| compound | symmetry | system | theory | result | experiment |
|---|---|---|---|---|---|
| Ir1 Ni1 W2 | No. 47 | with the lattice vectors of W2CoNi | revTPSS | density of electronic states g(E) within roughly 0.2 eV on either side of the Fermi level 0.639 states/eV per atom; average Fermi velocity 4.138 10⁵ m/s | - |
| Re1 S1 Se3 W1 | No. 156 | - | GGA-PBE | density of electronic states g(E) within roughly 0.2 eV on either side of the Fermi level 0.454 states/eV per atom | - |
| Ag3 In3 Mg2 | No. 187 | - | LDA | density of electronic states g(E) within roughly 0.2 eV on either side of the Fermi level 0.275 states/eV per atom | - |
| half-Heusler NiMnSb | No. 216 | P = 15 GPa | r²SCAN | density of electronic states g(E) within roughly 0.2 eV on either side of the Fermi level 0.195 states/eV per atom; average Fermi velocity 9.896 10⁵ m/s; DOS spin polarization near E_F 98.71 %; largest atomic spin magnetic moment 3.750 Bohr magnetons | NiMnSb (half-Heusler, F-43m) at ambient pressure: ordered moment = 3.85 μB (for Mn, spin moment only, XMCD sum rules) |
| Mo1 N2 W1 | No. 25 | biaxial ε_∥ = +0.5%, (010) plane | GGA-PBE | density of electronic states g(E) within roughly 0.2 eV on either side of the Fermi level 0.505 states/eV per atom; average Fermi velocity 5.656 10⁵ m/s; energy relative to the unstrained structure 1.001 meV atom⁻¹; average in-plane stress (σ_xx + σ_yy)/2 (tensile > 0) 3.056 GPa | - |
| InCuNiSn | F-43m | - | LDA (VWN) | density of electronic states g(E) within roughly 0.2 eV on either side of the Fermi level 0.497 states/eV per atom; average Fermi velocity 7.241 10⁵ m/s | - |
| TiNi2Al | Fm-3m | - | GGA-PBEsol | density of electronic states g(E) within roughly 0.2 eV on either side of the Fermi level 0.849 states/eV per atom; average Fermi velocity 2.949 10⁵ m/s | - |
| Al2 Ni1 Pt1 | No. 123 | - | optB88-vdW | density of electronic states g(E) within roughly 0.2 eV on either side of the Fermi level 0.383 states/eV per atom; average Fermi velocity 7.656 10⁵ m/s | - |
| In1 Ni2 Sb1 | No. 71 | P = 8 GPa | GGA-PBE | density of electronic states g(E) within roughly 0.2 eV on either side of the Fermi level 0.509 states/eV per atom; average Fermi velocity 4.718 10⁵ m/s | - |
| FeRhNi2 | P3m1 | - | GGA-PBEsol | density of electronic states g(E) within roughly 0.2 eV on either side of the Fermi level 1.563 states/eV per atom; average Fermi velocity 2.073 10⁵ m/s; DOS spin polarization near E_F -37.63 %; largest atomic spin magnetic moment 2.686 Bohr magnetons | - |
| Heusler ScAg2In | - | - | r²SCAN | density of electronic states g(E) within roughly 0.2 eV on either side of the Fermi level 0.377 states/eV per atom; average Fermi velocity 6.435 10⁵ m/s | - |
| Bi3 Ga5 P2 | No. 44 | - | LDA | density of electronic states g(E) within roughly 0.2 eV on either side of the Fermi level 0.084 states/eV per atom | - |
| Mo1 P1 | No. 194 | - | vdW-DF-cx | density of electronic states g(E) within roughly 0.2 eV on either side of the Fermi level 0.979 states/eV per atom; energy per atom referenced to the WC-type structure 695.6 meV atom⁻¹ | - |
| TiAgCu2 | Fm-3m | - | GGA-PBE | density of electronic states g(E) within roughly 0.2 eV on either side of the Fermi level 0.817 states/eV per atom; average Fermi velocity 3.203 10⁵ m/s; Hill-averaged shear modulus G_H 37.93 GPa; isotropic Young's modulus in the Voigt–Reuss–Hill (VRH) scheme 103.5 GPa; C11 142.4 GPa; C12 119.2 GPa | - |
| C2 Mo1 Ti1 | No. 166 | - | r²SCAN+rVV10 | density of electronic states g(E) within roughly 0.2 eV on either side of the Fermi level 0.305 states/eV per atom; average Fermi velocity 5.611 10⁵ m/s | - |
| Co3 Ge1 Pd1 Si3 | No. 146 | - | r²SCAN+rVV10 | density of electronic states g(E) within roughly 0.2 eV on either side of the Fermi level 0.411 states/eV per atom | - |